DFT results

Calculations on Au-197 Mossbauer data on Ga2Zn6Au (Immm) with r²SCAN yield a quadrupole splitting (Au) of -0.64 mm/s, a field gradient Vzz (Au) of -5.56 ×10²¹ V/m² and a field gradient's asymmetry (Au) of 0.71.

With r²SCAN, we obtain for Ir-193 Mossbauer data on Ir2RhMg3Y2La (Amm2) a quadrupole splitting (Ir) of 2.59 mm/s, a field gradient Vzz (Ir) of 15.3 ×10²¹ V/m² and a field gradient's asymmetry (Ir) of 0.78.

With r²SCAN, we obtain for Ir-193 Mossbauer data on Ir2MnW (I4/mmm) a quadrupole splitting (Ir) of 0.42 mm/s, a field gradient Vzz (Ir) of 2.74 ×10²¹ V/m² and a field gradient's asymmetry (Ir) of 0.00.

Calculations on Ir-193 Mossbauer data on Ir3TaY2 (P63/mmc) with r²SCAN yield a quadrupole splitting (Ir) of 2.64 mm/s, a field gradient Vzz (Ir) of 16.0 ×10²¹ V/m² and a field gradient's asymmetry (Ir) of 0.67.

With r²SCAN, we obtain for the 193Ir Mössbauer spectrum of LaIrPtIn5 (Imm2) a quadrupole splitting (Ir) of 0.76 mm/s, a field gradient Vzz (Ir) of 4.83 ×10²¹ V/m² and a field gradient's asymmetry (Ir) of 0.32.

Calculations on Ir-193 Mossbauer data on IrTiCa2O6 (P21/c) with r²SCAN yield a quadrupole splitting (Ir) of -0.64 mm/s, a field gradient Vzz (Ir) of -3.87 ×10²¹ V/m² and a field gradient's asymmetry (Ir) of 0.68.

With r²SCAN, we obtain for Ir-193 Mossbauer data on Al3IrCa2 (P63/mmc) a quadrupole splitting (Ir) of -1.77 mm/s, a field gradient Vzz (Ir) of -11.5 ×10²¹ V/m² and a field gradient's asymmetry (Ir) of 0.00.

With r²SCAN, we obtain for Ir-193 Mossbauer data on IrAg6F12 (R-3) a quadrupole splitting (Ir) of 2.07 mm/s, a field gradient Vzz (Ir) of 13.4 ×10²¹ V/m² and a field gradient's asymmetry (Ir) of 0.00.

Calculations on Ir-193 Mossbauer data on RhIrB2O6 (R-3) with r²SCAN yield a quadrupole splitting (Ir) of -0.39 mm/s, a field gradient Vzz (Ir) of -2.53 ×10²¹ V/m² and a field gradient's asymmetry (Ir) of 0.00.

Calculations on Au-197 Mossbauer data on AuIrRh2 (P4/mmm) with r²SCAN yield a quadrupole splitting (Au) of 0.61 mm/s, a field gradient Vzz (Au) of 5.77 ×10²¹ V/m² and a field gradient's asymmetry (Au) of 0.00.

Calculations on Au-197 Mossbauer data on In5AuSc6 (Cmmm) with r²SCAN yield a quadrupole splitting (Au) of -1.32 mm/s, a field gradient Vzz (Au) of -12.5 ×10²¹ V/m² and a field gradient's asymmetry (Au) of 0.04.

Calculations on Ir-193 Mossbauer data on ZnCu4Ir (Cmmm) with r²SCAN yield a quadrupole splitting (Ir) of -1.45 mm/s, a field gradient Vzz (Ir) of -9.30 ×10²¹ V/m² and a field gradient's asymmetry (Ir) of 0.21.

Calculations on Au-197 Mossbauer data on InAuPt2Mg2La3 (Amm2) with r²SCAN yield a quadrupole splitting (Au) of -0.64 mm/s, a field gradient Vzz (Au) of -5.87 ×10²¹ V/m² and a field gradient's asymmetry (Au) of 0.37.

With r²SCAN, we obtain for Ir-193 Mossbauer data on IrSiTe (P21/c) a quadrupole splitting (Ir) of 2.02 mm/s, a field gradient Vzz (Ir) of 13.0 ×10²¹ V/m² and a field gradient's asymmetry (Ir) of 0.16.

With r²SCAN, we obtain for Au-197 Mossbauer data on Al2AuIr2NiTi2 (P-4m2) a quadrupole splitting (Au) of 1.00 mm/s, a field gradient Vzz (Au) of 9.45 ×10²¹ V/m² and a field gradient's asymmetry (Au) of 0.00.

Calculations on Au-197 Mossbauer data on InAuV4C2 (P-6m2) with r²SCAN yield a quadrupole splitting (Au) of -2.47 mm/s, a field gradient Vzz (Au) of -23.2 ×10²¹ V/m² and a field gradient's asymmetry (Au) of 0.00.